Formula & Symmetry & Theory & Mean atomic volume [Å³ per atom] \\
\hline
Al₁₀InZn & C2/m & LDA & 16.5 \\
VNbO₅ & P4/nmm & r2SCAN & 13.4 \\
CuAuK₄AsP & Cm & vdW-DF-C09 & 26.5 \\
Ti₂Hf₂P₅ & C2/m & r2SCAN & 18.2 \\